First-principles data

r2SCAN run on Ti2Si (space group P63/mmc) finished: imaginary dielectric function ε2 (interband only) at 3 eV = 14, imaginary dielectric function ε2 (interband only) at 5 eV = 12
r2SCAN run on orthorhombic YZn3 (space group Cmcm, No. 63) finished: imaginary dielectric function ε2 (interband only) at 0.5 eV = 73, imaginary dielectric function ε2 (interband only) at 0.75 eV = 65, imaginary dielectric function ε2 (interband only) at 1 eV = 48, imaginary dielectric function ε2 (interband only) at 1.25 eV = 31, imaginary dielectric function ε2 (interband only) at 1.5 eV = 22, imaginary dielectric function ε2 (interband only) at 2 eV = 13
r2SCAN run on rhombohedral La4Rh3 (space group R-3m, No. 166) finished: imaginary dielectric function ε2 (interband only) at 0.5 eV = 56, imaginary dielectric function ε2 (interband only) at 0.75 eV = 37, imaginary dielectric function ε2 (interband only) at 1 eV = 34, imaginary dielectric function ε2 (interband only) at 1.25 eV = 29, imaginary dielectric function ε2 (interband only) at 1.5 eV = 23, imaginary dielectric function ε2 (interband only) at 2 eV = 17
r2SCAN run on cubic Nb2VW (space group Fm-3m, No. 225) finished: imaginary dielectric function ε2 (interband only) at 0.5 eV = 93, imaginary dielectric function ε2 (interband only) at 0.75 eV = 56, imaginary dielectric function ε2 (interband only) at 1 eV = 62, imaginary dielectric function ε2 (interband only) at 1.25 eV = 35, imaginary dielectric function ε2 (interband only) at 1.5 eV = 24, imaginary dielectric function ε2 (interband only) at 2 eV = 24